crystal	space group	system	theory	result
Hf2TlC	P63/mmc	+1.5% uniaxial strain along [0001]	PET-OMAD-S (machine-learned potential)	strain energy per atom 2.431 meV per atom; uniaxial normal stress (compression negative) 2.889 GPa
Sc<sub>4</sub>SnPTe<sub>2</sub>	P2/m	-	DFT-LDA	calculated VBM–CBM gap 0.00 eV